At the r²SCAN+rVV10 level, Si(OEt)4 adsorbed on Si(100)-(2×1), with one F on each dimer atom (undissociated, 0.85 molecules/nm²) (remark: at best metastable, as a reacted form is lower in r2SCAN+rVV10) shows a smallest interatomic distance between non-bonded adsorbate O and surface F atoms of 2.64 Å, a largest Δd(C-O) on adsorption of 0.016 Å and a largest Δd(Si-O) on adsorption of 0.015 Å.
At the TASK on r²SCAN+rVV10 geometries level, tetragonal (P4mm) KNbO3(001) sandwiched between short-circuited Al(001) electrodes (16 cation planes thick, ending in NbO2 below and KO above, fcc Al strained to fit the film, abrupt single-domain model) (remark: not checked against measurements; an electrode reconstructed; sensitive to the k-mesh; carriers spilled into the film in r2SCAN+rVV10, so barriers and fields reflect a pinned band edge, not the interface; such voltages were far off in lab checks, mostly with the wrong sign) shows a built-in potential difference at zero D field (electron SBH, top minus bottom) of 0.28 V.
At the ωB97M-V/C-PCM//B3LYP-D4 level, the reaction in which peracetic acid oxidizes the Si–Ge bond of the SiGe model cluster SiH2(OH)–Ge(SiH3)3 in water (1 M etchant, +3 explicit H2O, multi-step oxidation) (remark: this method missed its lab check) shows a Gibbs energy change ΔG for forming the prereaction complex from the separated reactants at 25 °C of 20.9 kJ mol⁻¹, a Gibbs free energy of the intermediate (adduct) relative to the separated reactants at 25 °C of 77.5 kJ mol⁻¹, a Gibbs free energy of TS2 (Ge–O bond formation, Si–Ge and O–O bond cleavage) relative to the separated reactants at 25 °C of 85.6 kJ mol⁻¹ and a ΔGPC relative to isolated reactants (T = 25 °C) of -412.3 kJ mol⁻¹.
At the r²SCAN + Boltzmann transport with a constant mean free path level, Pd7Ga3 (No. 12) (relaxed using the r2SCAN functional, b the shortest axis and a the longest) (remark: not checked against measurements) shows a Δρ⊥/ρ0 (orbital, averaged over three axes, Bλ = 100 T·nm) of 2.4 %, a Δρ⊥/ρ0 (orbital, averaged over three axes, Bλ = 1000 T·nm) of 56 %, an ordinary (orbital) longitudinal magnetoresistance averaged over three axes at a field–mean-free-path product of 100 T nm of 1.3 % and an ordinary (orbital) longitudinal magnetoresistance averaged over three axes at a field–mean-free-path product of 1000 T nm of 29 %.
According to r²SCAN+rVV10, Au_4 on TiN(111) whose next N layer is fully replaced by NH (most stable isomer not lying flat on the surface) (remark: an idealized termination) has a smallest Au-Au separation within the cluster of 2.53 Å, a distance to the nearest surface N atom of 2.09 Å, a sum of the Bader charges of the cluster atoms of -0.26 e, a Hirshfeld net spin population N↑ − N↓ of the cluster of 0.0 μ_B and a cluster–support adhesion energy, E_adh (gas-phase cluster fixed in the adsorbed geometry as reference, positive for binding) of 2.52 eV.
According to r²SCAN-D4//ωB97X-D3(BJ), the gas-phase dissociative electron attachment e⁻ + GeCl3(NHMe) → GeCl2(NHMe) + Cl⁻ (remark: not checked against measurements) has a thermochemical threshold Eth(0 K) of 0.12 eV.
At the r²SCAN+rVV10 level, an O atom (bonded to H and C; donating an H bond to O) of intact adsorbed hexafluoroacetylacetone (enol) on OH-terminated amorphous InGaZnO4 (6.9 OH nm⁻²) (adsorbate coverage of 0.86 per nm²) (remark: one small patch, and a learned potential made the glass; the surface is metastable, as it has a lower form; at best metastable, as a reacted form is lower; a bond of the surface opens) shows an interatomic distance between bonded O and H atoms of 0.98 Å, an interatomic distance between bonded O and C atoms of 1.41 Å, a H···O hydrogen-bond length (as donor) of 1.81 Å and a z coordinate relative to the highest non-hydrogen atom of the slab without adsorbate of 1.3 Å.
According to ωB97M-V//ωB97X-D3(BJ), gaseous HfBr2 (name: hafnium dibromide) (remark: not checked against measurements; spin-contaminated) has a VIE of 8.16 eV, an adiabatic ionization potential of 7.57 eV, a vertical electron affinity of 1.27 eV, an electron affinity (adiabatic) of 1.35 eV and a vertical detachment energy of the anion of 1.46 eV.
According to HSE06, monoclinic (P21/c) ZrO2 with Pb on 6.25% of the cation sites and compensating vacancies on 3.12% of the O sites (stress-free, one quasi-random Zr30Pb2O62 cell) (remark: not checked against measurements) has a shortest axis of the pseudocubic unit cell of 5.153 Å, an intermediate-length cell edge in the pseudocubic setting of 5.202 Å and a longest pseudocubic axis of 5.350 Å.
At the ωB97M-V//PBE0-D3(BJ) level, the gas-phase reaction Ag(hfac)(OH2) → Ag(hfac) + H2O (hfac: hexafluoroacetylacetonato) (remark: not checked against measurements) shows a bond dissociation enthalpy at 298 K of 57.9 kJ mol⁻¹, a ΔGr at 298 K and 1 bar of 21 kJ mol⁻¹, a ΔGr at 500 K and 1 bar of -5 kJ mol⁻¹ and a ΔGr at 700 K and 1 bar of -31 kJ mol⁻¹.
According to ωB97X-D3(BJ), gaseous CuHCl⁻ (singlet, anion of: chlorohydridocopper) has a Hirshfeld partial charge on copper of -0.09 e, a Hirshfeld partial charge on hydrogen of -0.33 e and a Hirshfeld partial charge on chlorine of -0.59 e.
At the r²SCAN + SOC level, Zr2Al4C5 (No. 166) (structure optimized with r2SCAN) shows a Sharvin conductance per unit area through the (0001) plane of 0.0969 ×10¹⁵ S/m², a Sharvin conductance per unit area through the (10-10) plane of 0.220 ×10¹⁵ S/m², a Sharvin conductance per unit area through the (11-20) plane of 0.223 ×10¹⁵ S/m² and a Sharvin conductance per unit area through the (10-11) plane of 0.220 ×10¹⁵ S/m².